formula  system  method  remark  result
H interstitial near the Ge(001) interface with Al$_2$O$_3$  0.9 Å into the amorphous Al2O3 from interface 1, the upper (001) face of Ge against Al2O3, bonded to 1 O at charge +1, bonded to 1 O at charge -1  TASK  one site in one model; includes a wider rearrangement of the stack; the H stays a proton, with its electrons on the stack's own atoms; the same calculation in HSE06 missed its lab check  disproportionation energy U_eff for 2 D^q → D^(q+1) + D^(q−1), q = 0 -0.66 eV
O vacancy near the amorphous SiO$_2$/β-Ga$_2$O$_3$($\bar{2}$01) interface  1.3 Å into the amorphous SiO2 from interface 2, at a site bonded to 2 Si  TASK  one site in one model; the same calculation in HSE06 missed its lab check  disproportionation energy U_eff for 2 D^q → D^(q+1) + D^(q−1), q = +1 -1.36 eV
interstitial H near the interface of amorphous HfO2 on monolayer WSe2  0.3 Å into the monolayer WSe2 from interface 2, bonded to 1 O at charge +1, bonded to 1 Se at charge -1  HSE06+D3(BJ)  one site in one model; includes a wider rearrangement of the stack; the defect moves or rebonds away from this site; its depth differs with its charge; this method missed its lab check  disproportionation energy U_eff for 2 D^q → D^(q+1) + D^(q−1), q = 0 -2.35 eV
interstitial C near the interface of nitrided SiO2 on the polar faces of 4H-SiC  1.2 Å into the amorphous SiO2 from interface 1, the Si face, (0001), of 4H-SiC against nitrided SiO2, bonded to 1 C + 1 H at charge +2, bonded to 1 C + 1 H + 2 Si at charge -2  TASK  one site in one model; the defect moves or rebonds away from this site; not converged with the cell's size; the same calculation in HSE06 missed its lab check  disproportionation energy U_eff for 2 D^q → D^(q+1) + D^(q−1), q = +1 0.11 eV
interstitial O near the interface of Al2O3 on 4H-SiC(0001)  0.4 Å into the amorphous Al2O3 from interface 2, the C face, (000-1), of 4H-SiC against Al2O3, bonded to 1 C + 2 Si at charge +2, bonded to 1 Al + 1 C at charge -2  r²SCAN  one site in one model; includes a wider rearrangement of the stack; involves a charge that breaks a bond of the interface's own; not converged with the cell's size; the same calculation in HSE06 missed its lab check  disproportionation energy U_eff for 2 D^q → D^(q+1) + D^(q−1), q = 0 1.41 eV; disproportionation energy U_eff for 2 D^q → D^(q+1) + D^(q−1), q = -1 -0.37 eV
an O vacancy near the interface of HfO2 on GaAs(110)  2.0 Å into the amorphous HfO2 from interface 1, the upper (110) face of GaAs against HfO2, at a site bonded to 3 Hf  r²SCAN  one site in one model; a lower structure may be missing; the same calculation in HSE06 missed its lab check  disproportionation energy U_eff for 2 D^q → D^(q+1) + D^(q−1), q = +1 0.29 eV
O interstitial at the a-SiO$_2$/a-InGaZnO$_4$ interface, structural model 2  4.0 Å into the amorphous InGaZnO4 from interface 2, bonded to 2 In + 1 Zn at charge +2, bonded to 2 In + 1 Zn at charge -2  HISS  one site in one model; the defect moves or rebonds away from this site; the same calculation in HSE06 missed its lab check  disproportionation energy U_eff for 2 D^q → D^(q+1) + D^(q−1), q = +1 0.76 eV
N vacancy near the interface of SiO2 on Si3N4 (model 2)  0.4 Å into the amorphous SiO2 from interface 2, at a site bonded to 3 Si  r²SCAN  one site in one model; includes a wider rearrangement of the stack; the defect moves or rebonds away from this site; the same calculation in HSE06 missed its lab check  disproportionation energy U_eff for 2 D^q → D^(q+1) + D^(q−1), q = 0 -0.87 eV
V_O close to the interface of SiO$_2$ with unstrained Si$_{0.25}$Ge$_{0.75}$(001)  3.1 Å into the amorphous SiO2 from interface 1, at a site bonded to 2 Si  HISS  one site in one model; not converged with the cell's size; the same calculation in HSE06 missed its lab check  disproportionation energy U_eff for 2 D^q → D^(q+1) + D^(q−1), q = +1 -1.94 eV
V_Al near the Si$_3$N$_4$/Al$_{0.25}$Ga$_{0.75}$N interface on the polar faces of Al$_{0.25}$Ga$_{0.75}$N  3.9 Å into the Al0.25Ga0.75N from interface 2, the N face, (000-1), of Al0.25Ga0.75N against Si3N4, at a site bonded to 4 N  HSE  one site in one model; a nearby site is lower; a lower state of another sort isn't counted; this method missed its lab check  disproportionation energy U_eff for 2 D^q → D^(q+1) + D^(q−1), q = -1 0.56 eV
oxygen interstitial (O_i) in a-In-Ga-Zn-O with In:Ga:Zn = 1:1:2  at a site where it rests at charge 0 as a peroxide ion, with O bonded to Ga at 1.89 Å, Ga at 1.97 Å, and O bonded to Zn at 2.10 Å, In at 2.14 Å  HISS  a learned potential made the glass; not checked against measurements, and a related check on crystals missed; a single hole may be bound too weakly; one site in one model; includes a lasting rearrangement of the glass; a lower form of another sort isn't counted  effective U parameter (correlation energy) -0.86 eV
interface-adjacent H interstitial at the coherent In$_{0.5}$Ga$_{0.5}$P/GaAs(001) heterointerface  0.4 Å into the GaAs from interface 1, bonded to 1 P at charge +1, bonded to 1 Ga at charge -1  TASK  one site in one model; its depth differs with its charge; the same calculation in HSE06 missed its lab check  disproportionation energy U_eff for 2 D^q → D^(q+1) + D^(q−1), q = 0 -0.87 eV
interstitial O near the interface of SiO2 on Si(001)  0.4 Å into the Si from interface 1, bonded to 2 Si at charge +2, bonded to 2 Si at charge -2  HSE  one site in one model; includes a wider rearrangement of the stack; its rebonding leaves an atom further out short of a bond; the defect moves or rebonds away from this site; this method missed its lab check  disproportionation energy U_eff for 2 D^q → D^(q+1) + D^(q−1), q = -1 -2.01 eV
interstitial O near the HfO$_2$/GaN(0001) interface  3.5 Å into the amorphous HfO2 from interface 1, the Ga face, (0001), of GaN against HfO2, bonded to 3 Hf + 1 O at charge 0, bonded to 4 Hf at charge -2  HSE  one site in one model; includes a wider rearrangement of the stack; not converged with the cell's size; this method missed its lab check  disproportionation energy U_eff for 2 D^q → D^(q+1) + D^(q−1), q = -1 -1.12 eV
N-for-O substitution in amorphous Ga-Zn oxide with 1 Ga to every 1 Zn  at an O site originally bonded to Ga at 1.85 Å, Ga at 1.89 Å, Zn at 2.12 Å, Zn at 2.25 Å  HSE06 (relaxed in HSE06)  a learned potential made the glass; not checked against measurements, and a related check on crystals missed; one site in one model  effective U parameter (correlation energy) 0.54 eV
As vacancy in the interfacial region between Al$_2$O$_3$ and the Ga-terminated GaAs(001) substrate  1.7 Å into the GaAs from interface 1, the upper cation-terminated (001) face of GaAs against Al2O3, at a site bonded to 4 Ga  TASK  one site in one model; the defect moves or rebonds away from this site; includes a wider rearrangement of the stack; a lower state of another sort isn't counted; not converged with the cell's size; the same calculation in HSE06 missed its lab check  disproportionation energy U_eff for 2 D^q → D^(q+1) + D^(q−1), q = +1 1.22 eV; disproportionation energy U_eff for 2 D^q → D^(q+1) + D^(q−1), q = 0 -0.26 eV
interstitial C near the interface of amorphous Al2O3 on amorphous InGaZn4O7  3.5 Å into the amorphous InGaZn4O7 from interface 2, bonded to 3 O at charge +4, bonded to 1 In + 2 O at charge +2  HISS  one site in one model; includes a wider rearrangement of the stack; not converged with the cell's size; the same calculation in HSE06 missed its lab check  disproportionation energy U_eff for 2 D^q → D^(q+1) + D^(q−1), q = +3 -2.63 eV
interface-adjacent H interstitial at the coherent Al$_{0.25}$Ga$_{0.75}$As/GaAs(001) heterointerface  7.0 Å into the GaAs from interface 2, bonded to 1 As + 1 Ga at charge +1, bonded to 1 Ga at charge -1  HISS  one site in one model; its depth differs with its charge; the same calculation in HSE06 missed its lab check  disproportionation energy U_eff for 2 D^q → D^(q+1) + D^(q−1), q = 0 -0.81 eV
an O vacancy near the interface of amorphous ZrO2 on amorphous Al2O3  0.0 Å into the amorphous Al2O3 from interface 1, at a site bonded to 2 Al + 1 Zr  HSE  one site in one model; not converged with the cell's size; an unsure charge correction; a lower structure may be missing; this method missed its lab check  disproportionation energy U_eff for 2 D^q → D^(q+1) + D^(q−1), q = +1 0.28 eV
silicon vacancy close to the Si(001)/Si$_4$O$_5$N$_2$ interface  5.1 Å into the Si from interface 1, at a site bonded to 4 Si  TASK  one site in one model; a nearby site is lower; a lower state of another sort isn't counted; the same calculation in HSE06 missed its lab check  disproportionation energy U_eff for 2 D^q → D^(q+1) + D^(q−1), q = -1 0.08 eV
oxygen vacancy near the GeO$_2$/Ge(110) interface  0.3 Å into the amorphous GeO2 from interface 1, at a site bonded to 2 Ge  HSE  one site in one model; the carrier is trapped on other atoms nearby; a charge may be bound only by the small cell; this method missed its lab check  disproportionation energy U_eff for 2 D^q → D^(q+1) + D^(q−1), q = -1 -2.92 eV
interstitial H near the interface of ZrO$_2$/SiO$_2$ on Si(001)  2.1 Å into the amorphous SiO2 from interface 2, the first interface of SiO2 with ZrO2, bonded to 1 O at charge +1, bonded to 1 Zr at charge -1  HSE  one site in one model; this method missed its lab check  disproportionation energy U_eff for 2 D^q → D^(q+1) + D^(q−1), q = 0 -4.26 eV
N vacancy close to the Al$_{0.25}$Ga$_{0.75}$N(0001)/Al$_2$O$_3$ interface  0.9 Å into the Al0.25Ga0.75N from interface 2, the N face, (000-1), of Al0.25Ga0.75N against Al2O3, at a site bonded to 1 Al + 3 Ga  r²SCAN  one site in one model; the defect moves or rebonds away from this site; includes a wider rearrangement of the stack; not converged with the cell's size; the same calculation in HSE06 missed its lab check  disproportionation energy U_eff for 2 D^q → D^(q+1) + D^(q−1), q = +2 -0.30 eV
As vacancy close to the interface between Al$_2$O$_3$ and the As-terminated In$_{0.5}$Ga$_{0.5}$As(001) surface  1.1 Å into the In0.5Ga0.5As from interface 1, the upper As-terminated (001) face of In0.5Ga0.5As against Al2O3, at a site bonded to 1 Al + 1 Ga + 1 In  TASK  one site in one model; not converged with the cell's size; the same calculation in HSE06 missed its lab check  disproportionation energy U_eff for 2 D^q → D^(q+1) + D^(q−1), q = +2 -0.85 eV
interstitial O near the interface of amorphous HfO2 on amorphous InGa3Zn2O8  3.1 Å into the amorphous HfO2 from interface 1, bonded to 1 Hf + 2 O at charge +2, bonded to 4 Hf at charge -2  HISS  one site in one model; includes a wider rearrangement of the stack; the defect moves or rebonds away from this site; not converged with the cell's size; its depth differs with its charge; the same calculation in HSE06 missed its lab check  disproportionation energy U_eff for 2 D^q → D^(q+1) + D^(q−1), q = 0 0.49 eV; disproportionation energy U_eff for 2 D^q → D^(q+1) + D^(q−1), q = -1 -0.30 eV
O_i near the m-HfO$_2$(001)/a-SiO$_2$ interface  2.2 Å into the monoclinic HfO2 from interface 1, bonded to 2 Hf + 1 O at charge +2, bonded to 2 Hf + 1 Si at charge -2  HSE  one site in one model; the defect moves or rebonds away from this site; not converged with the cell's size; its depth differs with its charge; this method missed its lab check  disproportionation energy U_eff for 2 D^q → D^(q+1) + D^(q−1), q = +1 0.78 eV; disproportionation energy U_eff for 2 D^q → D^(q+1) + D^(q−1), q = 0 0.38 eV; disproportionation energy U_eff for 2 D^q → D^(q+1) + D^(q−1), q = -1 -0.66 eV
nitrogen vacancy near the Si$_3$N$_4$/Si(111) interface  4.5 Å into the amorphous Si3N4 from interface 1, at a site bonded to 3 Si  r²SCAN  one site in one model; the same calculation in HSE06 missed its lab check  disproportionation energy U_eff for 2 D^q → D^(q+1) + D^(q−1), q = 0 -0.92 eV
Fe on Si's site near the interface of pseudomorphic Si0.75Ge0.25 on Si(001)  2.1 Å into the Si0.75Ge0.25 from interface 1, at a site bonded to 4 Si  r²SCAN  one site in one model  disproportionation energy U_eff for 2 D^q → D^(q+1) + D^(q−1), q = -1 0.47 eV
interstitial H near the interface of Al2O3 on Si(001)  3.7 Å into the Si from interface 1, the upper (001) face of Si against Al2O3, bonded to 2 Si at charge +1, bonded to 1 Si at charge -1  TASK  one site in one model; its depth differs with its charge; the same calculation in HSE06 missed its lab check  disproportionation energy U_eff for 2 D^q → D^(q+1) + D^(q−1), q = 0 0.18 eV
interstitial H near the interface of SiO2 on Ge(001)  2.4 Å into the amorphous SiO2 from interface 2, bonded to 1 O at charge +1, bonded to 1 H at charge -1  HSE  one site in one model; the defect moves or rebonds away from this site; its depth differs with its charge; this method missed its lab check  disproportionation energy U_eff for 2 D^q → D^(q+1) + D^(q−1), q = 0 -1.07 eV
interstitial hydrogen near the interface between amorphous HfO$_2$ and the underlying amorphous Al$_2$O$_3$  1.1 Å into the amorphous Al2O3 from interface 1, bonded to 1 O at charge +1, bonded to 1 Al + 1 Hf at charge -1  HSE  one site in one model; its depth differs with its charge; this method missed its lab check  disproportionation energy U_eff for 2 D^q → D^(q+1) + D^(q−1), q = 0 -3.31 eV
H interstitial at the SiO$_2$/Si$_{0.75}$Ge$_{0.25}$(110) interface (Si$_{0.75}$Ge$_{0.25}$ strained to Si)  4.3 Å into the amorphous SiO2 from interface 1, bonded to 1 Si at charge +1, bonded to 1 Si at charge -1  HSE  one site in one model; its rebonding leaves an atom further out short of a bond; this method missed its lab check  disproportionation energy U_eff for 2 D^q → D^(q+1) + D^(q−1), q = 0 -2.24 eV